Computed values

MgAl2SnO6 [R32], at 12 GPa; optB86b-vdW; hole mass (harmonic mean over directions): 0.716 m_e
ordered Zn0.8Cd0.2S [I-4m2]; rSCAN; hole mass (harmonic mean over directions): 0.395 m_e